Calculated properties

We ran r2SCAN ΔSCF on r2SCAN+rVV10 geometries on a Br atom (bonded to Si, and to Hf of the surface) of intact adsorbed SiBr4 on amorphous HfO$_2$ surface at a coverage of 6.7 OH per nm² (surface coverage 0.84 nm⁻²) (remark: not checked against measurements; one small patch, and a learned potential made the glass; at best metastable, as a reacted form is lower) and found that its Br 3d5/2 XPS chemical shift referenced to the Br atom bonded to Si in the free SiBr$_4$ molecule is -3.36 eV, its initial-state contribution to the Br 3d5/2 core-level shift relative to Br bonded to Si in gas-phase SiBr$_4$ is -2.03 eV and its final-state contribution to the Br 3d5/2 core-level shift relative to Br bonded to Si in gas-phase SiBr$_4$ is -1.33 eV. When an O atom (bonded to 4 Hf at 2.10 to 2.17 Å; 3.4 Å from the defect's centre; 5.7 Å into the amorphous HfO2 from the interface) at interstitial H (charge +1; 5.6 Å into the amorphous HfO2 from the interface) in a stack of a-HfO$_2$/a-In$_3$GaZn$_2$O$_8$ stack is calculated with PBEsol ΔSCF on HSE06 geometries (remark: atoms' shifts narrowly missed their lab check; one small model of the interface), the core-level shift (CLS) of O 1s from its mean binding energy inside the pristine (defect-free) amorphous HfO$_2$ is 0.59 eV, the initial-state contribution to the O 1s core-level shift relative to the mean line position inside defect-free amorphous HfO$_2$ is 0.48 eV and the final-state contribution to the O 1s core-level shift relative to the mean line inside defect-free amorphous HfO$_2$ is 0.11 eV. When an O atom (bonded to 1 Ga and 2 Zn; 2.51 Å from the defect) at an O vacancy (charge +2; the missing O was bonded to 1 Ga and 3 Zn; nearest metals Zn at 2.0 Å, Zn at 2.4 Å, Zn at 2.6 Å, Ga at 2.6 Å and Zn at 3.0 Å) in gallium zinc oxide (amorphous, 1 Ga per 5 Zn) is calculated with DFT (r2SCAN) (remark: not checked against measurements; a learned potential made the glass; without the cell's charged background, about 0.2 eV higher per unit of positive charge; with the core hole its sign may differ), the initial-state ΔBE(O 1s) vs. the O mean in the defect-free film is 0.14 eV and the initial-state ΔBE(O 1s) vs. the same atom without the defect is 0.08 eV. We ran r2SCAN ΔSCF on r2SCAN+rVV10 geometries on an F atom (bonded to Ge of the surface; F-surface Ge 1.74 Å) of reacted ClF3 (split into ClF (with no bond to the surface) and 2 × F (on Ge)) on Ge(100)-(2×1) with one OH and one H coadsorbed on each dimer in a non-alternating arrangement along the row (surface coverage 0.78 nm⁻²) (remark: not checked against measurements; other products may be lower) and found that its core-level F 1s binding-energy shift relative to F bonded to Cl in gaseous ClF$_3$, a mean over 3 such atoms is -4.33 eV, its initial-state F 1s core-level shift vs. F bonded to Cl in gas-phase ClF$_3$, averaged over 3 such atoms is -2.48 eV and its CLS_FS of F 1s with respect to F bonded to Cl in gaseous ClF$_3$, a mean over 3 such atoms is -1.85 eV. When the band of the rock of CH3 bonded to N (the 3rd highest in wavenumber of 4 such; 2 modes per cell) at the reacting site after the step O-H* + SiMe2(NMe2)2 → O-SiMe(NMe2)2* + CH4 on α-cristobalite SiO2(101) with 4.9 single silanols per nm² (1.6 nm² cell) is calculated with DFT (PBEsol) (remark: not checked against measurements; the product may have lower forms), the IR intensity per cell with the field normal to the surface is 1.2 km/mol. We ran ωB97M-V/SMD//B3LYP-D4 on transition state 2 for Zr-N bond breaking by aqueous HF in the oxidized Zr-nitride surface model cluster Zr(OH)$_3$-NHZr(OH)$_3$ (3 further explicit waters, etchant at 1 mol/L, a path on which the metal first binds the new group; at this point: Zr-N breaks) and found that its Wiberg bond index of the Zr–N bond to the leaving group is 0.06, its intrinsic atomic orbital partial charge on the central zirconium atom is 1.82 e and its q$_{IAO}$(leaving N) is -0.97 e. We ran hybrid DFT (HSE06) on interstitial H near the interface of Al2O3 on cation-terminated In0.5Ga0.5As(001) (5.1 Å into the amorphous Al2O3 from interface 1, the upper cation-terminated (001) face of In0.5Ga0.5As against Al2O3, bonded to 1 O at charge +1, bonded to 2 Al at charge -1, Fermi level at the VBM of In0.5Ga0.5As, against H2 molecules) (remark: one site in one model; not checked against measurements) and found that its defect formation energy in charge state -1 is 2.61 eV. When the 14 non-hydroxyl O atoms (those within 4 Å of the defect) at interstitial H (charge +1; as a hydroxyl; nearest metals Zn at 2.4 Å, Zn at 2.5 Å, Zn at 2.5 Å, In at 2.8 Å and Zn at 2.9 Å) in indium zinc oxide (amorphous, 2 In per 1 Zn) is calculated with DFT (r2SCAN) (remark: not checked against measurements; a learned potential made the glass; without the cell's charged background, about 0.2 eV higher per unit of positive charge), the mean initial-state ΔE$_B$(O 1s) relative to the same atoms with no defect is 0.11 eV. When the reaction Ni(CH3CH(CH3)NCHCHNC(CH3)CH3)* → Ni* + CH3CH(CH3)NCHCHNC(CH3)CH3* on Ni(111) is calculated with optB88-vdW//rev-vdW-DF2 (remark: the same calculation in rev-vdW-DF2 missed its lab check; DFT didn't follow the whole path), the activation energy from the adsorbed reactant is 0.77 eV. When Mg-substituted ZnS in the rocksalt structure (Mg cation-site fraction 8.33%) (zero stress, one Zn$_{44}$Mg$_4$S$_{48}$ special quasirandom structure (SQS)) is calculated with r2SCAN+rVV10 (remark: not checked against measurements), the a-axis lattice parameter is 5.067 angstrom. When an undercoordinated C site (three Si neighbors, one dangling bond) to which F has been added near the boundary between SiO$_2$ and the polar planes of 4H-SiC (model 3) (4H-SiC(000-1) C-face/SiO$_2$, interface no. 2, 0.9 Å on the semiconductor side) is calculated with DFT (r2SCAN) (remark: one site in one model; the site was built around H, so may be tight; a lower structure may be missing; not checked against measurements), the passivation reaction energy referenced to F$_2$ molecules, with the Fermi level at midgap of 4H-SiC (negative = exothermic) is -2.80 eV and the passivation energy using HF, liberating 1/2 H$_2$, negative when exothermic, with E$_F$ at gap centre of 4H-SiC is 0.02 eV. We ran HSE06 ΔSCF on r2SCAN+rVV10 geometries on a Mo atom (bonded to 6 C) of intact adsorbed Mo(CO)6 on bare (10-10) face of AlN (surface coverage 1.08 nm⁻²) (remark: its lab check passed, but had no case like this; its calibration, in a metal, may not carry over; a bond of the surface opens; less sure for a transition metal in a compound) and found that its Mo 3d5/2 binding energy (referenced to the vacuum level of the adsorbate-free surface, calibrated to one measured line) is 232.36 eV. We ran ωB97M-V//r2SCAN+rVV10 on Zr(NEtMe)4 adsorbed on 4H-SiC(0001), with one H on each top Si atom (adsorbed as the whole molecule, 0.64 per square nanometre) (remark: not checked against measurements) and found that its adsorption energy, negative when adsorption is favourable is -0.77 eV. When an O atom (neighbours Zn at 1.95 Å (which has 4 O), Zn at 1.96 Å (4 O), In at 2.10 Å (3 O), In at 2.51 Å (5 O); 2.86 Å from the defect) at an O vacancy (charge 0; the missing O was bonded to 1 In and 2 Zn; nearest metals In at 1.2 Å, Zn at 1.8 Å, Zn at 1.8 Å, In at 3.4 Å and Zn at 3.5 Å) in indium zinc oxide (amorphous, 1 In per 1 Zn) (1 eV smearing, energy calibration from the experimental ZnO peak position) is calculated with r2SCAN with half a core hole (remark: such values missed their lab check; a learned potential made the glass), the O K-edge XANES onset energy at σ = 0.25 Mb is 531.38 eV, the absorption-weighted mean photon energy ⟨E⟩ at the O K edge from 528 to 548 eV is 538.45 eV, the photon energy of the 1st of 5 absorption maxima at the oxygen K edge is 532.6 eV, the energy of the 2nd of 5 maxima in the oxygen K-edge X-ray absorption spectrum is 534.2 eV, the O K-edge absorption peak energy (3rd of 5 peaks) is 536.9 eV and the position of the 4th of 5 absorption peaks at the O K edge is 543.3 eV. We ran CCSD(T)//ωB97X-D3(BJ) on the gas-phase oxidative addition of HBr to Mo(CO)₅ to form MoHBr(CO)₅ (remark: the same calculation in ωB97M-V missed its lab check on transition metals' reaction enthalpies; the path may end in a higher isomer of the product) and found that its reaction enthalpy ΔH$_r$ (298 K) is -100.0 kJ mol⁻¹. When Y-doped polar orthorhombic HfO$_2$ (Pca2₁) with Y on 6.25% of cation sites and charge-compensating vacancies on 1.56% of O sites ((001) film with ε$_{xx}$ = ε$_{yy}$ = +1% in the film plane, one Hf$_{30}$Y$_2$O$_{63}$ SQS supercell, homogeneous reversal via space group Pbcm, O atoms traversing the cation planes) is calculated with r2SCAN+rVV10, the average anion displacement during polarization switching, measured against the cations is 0.714 angstrom and the path-averaged Z* per anion is -2.06 e. When an O atom (of a hydroxyl; neighbours Ga at 2.08 Å (which has 5 O), Ga at 2.10 Å (5 O), Ga at 2.14 Å (5 O); H at 0.970 Å; 0.97 Å from the defect) at interstitial H (charge +1; as a hydroxyl; nearest metals Ga at 2.5 Å, Ga at 2.5 Å, Zn at 2.5 Å, Zn at 2.5 Å and Ga at 2.6 Å) in gallium zinc oxide (amorphous, 5 Ga per 1 Zn) (1 eV smearing, energy calibration from the experimental ZnO peak position) is calculated with LAK with a full core hole on r2SCAN geometries (remark: not checked against measurements; a learned potential made the glass; includes a lasting rearrangement of the glass), the O K-edge XANES peak height (absolute cross section, peak 1 of 2) is 1.84 Mb and the cross section at the 2nd of 2 maxima in the O K-edge NEXAFS is 0.54 Mb. We ran binary-encounter-Bethe (BEB) theory on G0W0 levels//ωB97X-D3(BJ) on gaseous IrS3 (name: iridium trisulfide) (remark: not checked against measurements; spin-contaminated) and found that its electron-impact TICS at 10 eV is 0.179 Å², its electron-impact TICS at 12 eV is 1.47 Å², its electron-impact TICS at 15 eV is 4.26 Å², its electron-impact TICS at 20 eV is 8.46 Å², its electron-impact TICS at 30 eV is 13.6 Å² and its electron-impact TICS at 50 eV is 17.1 Å². When an O atom (bonded to 2 In and 1 Zn; 2.63 Å from the defect) at an O vacancy holding one H (charge +1; as H on metal; the missing O was bonded to 3 In; nearest metals In at 2.0 Å, In at 2.0 Å, In at 2.2 Å, Zn at 3.3 Å and In at 3.6 Å) in amorphous In-Zn oxide (In:Zn = 5:1) is calculated with HSE06 on r2SCAN geometries (remark: such values missed their lab check; a learned potential made the glass), the C_Q(¹⁷O) is 4.76 MHz. When an O atom (bonded to 1 In and 2 Ga; 3.46 Å from the defect) at interstitial H (charge -1; as a hydroxyl; nearest metals Ga at 2.3 Å, Ga at 2.7 Å, Ga at 2.7 Å, Ga at 2.7 Å and In at 2.8 Å) in indium gallium oxide (amorphous, 1 In per 5 Ga) is calculated with DFT (r2SCAN) (remark: such values missed their lab check; a learned potential made the glass; metals trap two of the electrons, and in HSE06 such forms are almost never as stable as charge +1; includes a lasting rearrangement of the glass), the C_Q(¹⁷O) is 6.09 MHz and the EFG tensor asymmetry is 0.39. When C on O's site with added H near the interface of amorphous Al2O3 on amorphous InGa3Zn2O8 (1.8 Å into the amorphous InGa3Zn2O8 from interface 1) is calculated with HISS (remark: one site in one model; includes a wider rearrangement of the stack; an unsure charge correction; its depth differs with its charge; the passivant doesn't stay bonded at the defect; not checked against measurements), the dissociation energy for release of a free H atom, E$_F$ = E$_{VBM}$ of a-InGa$_3$Zn$_2$O$_8$ is 5.44 eV and the energy required to remove the H atom to a free atom, with the Fermi level at midgap of amorphous InGa$_3$Zn$_2$O$_8$ is 3.54 eV. When an Ir atom occupying a Ga lattice site in tetragonal ordered Ga$_{0.5}$Al$_{0.5}$Sb [P-4m2] (chemically ordered alloy) is calculated with r2SCAN+rVV10 with HSE06 band edges (remark: a lower state may be missing), the maximum stable charge state is 1 e. We ran rev-vdW-DF2 on the band of the bend of SiH bonded to three Ge (2 modes per cell) at the reacting site before the step Si-H* + Hf(NEtMe)4 → Si-Hf(NEtMe)3* + HNEtMe on hydrogen-terminated Si$_{0.5}$Ge$_{0.5}$(100) (2×1 reconstruction, one hydrogen atom at each end of every dimer) (cell covering 1.2 square nanometres) (remark: one random arrangement of the alloy) and found that its intensity-weighted average harmonic wavenumber is 577 cm^-1. We ran harmonic transition-state theory on RPBE//rev-vdW-DF2 on the reaction vtms* → Si(CH3)3* + CH2CH* on Al/Cu-terminated η2-CuAl(001) (axes b < c < a) (vtms: vinyltrimethylsilane, SiC5H12) and found that its log₁₀ of the forward rate constant k$_f$ (s⁻¹) at 200 °C is -5.6, its log₁₀ of the forward rate constant k$_f$ (s⁻¹) at 300 °C is -2.4, its log₁₀ of the forward rate constant k$_f$ (s⁻¹) at 400 °C is -0.1, its common logarithm of the rate constant of the back reaction in s⁻¹ per site, at 300 °C and unit coverages is 3.5 and its base-10 logarithm of the reactive sticking coefficient at 300 °C is -14.9. We ran DFT (r2SCAN) on a W atom occupying a Ga lattice site in β-Ga$_2$O$_3$ [C2/m] (on the octahedral Ga site, q = +2, 1 unpaired e⁻) and found that its 5th to 6th shortest W–O interatomic distance is 2.08 angstrom and its W–O stretching force constant for the 5th to 6th nearest O atoms is 5.3 eV/Å². We ran DD-r2SCAN on a F atom occupying an O lattice site in bromellite (BeO) (M$_{tot}$ = 0 μ_B at q = +1, M$_{tot}$ = 1 μ_B at q = 0) (remark: one charge is never the lowest (negative U); such values missed their lab check) and found that its energy released on relaxing charge state +1 from the equilibrium geometry of charge state 0 to its own is 2.89 eV, its Huang–Rhys factor for lattice relaxation after the charge-state change 0 → +1, evaluated in charge state +1 is 49, its ħω_eff, charge state q = +1, along the +1/0 configuration coordinate is 55 meV, its ħω_eff, charge state q = 0, along the +1/0 configuration coordinate is 55 meV and its PL band width W(0 K) for hole capture by the 0 state is 0.97 eV. When F on O's site (2.0 Å into the amorphous SiO2 from the electrode's outer plane; nearest its centre are F at 0.0 Å, Si at 1.6 Å and Ti at 2.2 Å) in a stack of TiN(001)/a-SiO$_2$/TiN(001) MIM structure with 1.7 added oxygen atoms per nm² is calculated with PBEsol on r2SCAN geometries (remark: atoms' shifts narrowly missed their lab check; one small model of the interface), the defect-induced initial-state Si 2p core-level shift for one atom 1.6 Å from the defect center is 0.36 eV, the defect-induced initial-state Ti 2p core-level shift for one atom 2.2 Å from the defect center is 0.27 eV, the defect-induced chemical shift of the oxygen 1s binding energy (initial state, one atom, lower-valued of 2 environments at 2.5 Å from the defect centre) is 0.12 eV, the initial-state O 1s core-level shift (CLS) in binding energy due to the defect for a single atom at 2.5 Å from its centre (higher in value of 2 inequivalent sites there) is 0.22 eV, the defect-induced initial-state N 1s core-level shift for one atom 2.6 Å from the defect center is -0.11 eV and the defect-induced chemical shift of the oxygen 1s binding energy (initial state, one atom, lower-valued of 2 environments at 2.7 Å from the defect centre) is -0.11 eV. When the gas-phase dissociation Ru(acac)2(cod)⁻ → Ru(acac)(cod) + acac⁻ (acac: acetylacetonato, cod: 1,5-cyclooctadiene) is calculated with ωB97M-V//ωB97X-D3(BJ) (remark: not checked against measurements), the fragmentation energy at 0 K is 1.06 eV. When a Bi atom occupying an Al lattice site in YAG (Al$_5$Y$_3$O$_{12}$) [Ia-3d] (at the 16a Wyckoff position with 6 O nearest neighbours, average distance 1.92 Å) is calculated with r2SCAN with HSE06 band edges (remark: a charge may not be stable; such peaks were too low in GaN), the PL peak position for radiative electron capture by the +1 charge state is 2.74 eV. When an O vacancy with added 2 H near the interface of amorphous Al2O3 on ZnO(11-20) (0.5 Å into the ZnO from interface 1) is calculated with HISS (remark: one site in one model; a metastable level in HSE06; the same calculation in HSE06 missed its lab check), the E(+1/0) − E$_V$, with E$_V$ of ZnO is 1.48 eV. When the band of the scissor of CH2 bonded to C and Ru (mixed with the antisymmetric deformation of CH3 bonded to C; 2 modes per cell) at the reacting site after the step Ru(dmbd)(CO)3 → Ru(dmbd)(CO)2* + CO (dmbd = 2,3-dimethylbutadiene) on β-Si$_3$N$_4$(0001) with surface densities of 6.0 nm⁻² for NH$_2$ and 6.0 nm⁻² for NH (cell covering 1.5 square nanometres) is calculated with DFT (PBEsol) (remark: such values missed their lab check in r2SCAN+rVV10; the product may have lower forms), the intensity-weighted average harmonic wavenumber is 1432 cm^-1. We ran ωB97M-V/SMD//B3LYP-D4 on the aqueous GeH$_2$(OH)-SiH$_3$ + NH$_2$O⁻ reaction (Ge–Si cleavage, SiGe cluster model) (3 additional explicit H₂O, etchant at 1 mol L⁻¹, alternative pathway (direct, no adduct) rather than the lowest found) (remark: this method missed its lab check; rough, as a constrained structure stands in for a saddle; ωB97M-V's barriers for Ge and SiGe are far above those from measured etch rates) and found that its activation free energy at 25 °C (largest rise from the reactants or any earlier minimum) is 87.4 kJ mol⁻¹.